Compound & Symmetry & Functional & Volume [Å³ per atom] \\
\hline
ordered MoTe$_{0.5}$S$_{1.5}$ & Cm & PBE+D3(BJ) & 19.0 \\
ordered Ge$_{0.5}$Si$_{0.5}$C & P3m1 & PBEsol & 11.1 \\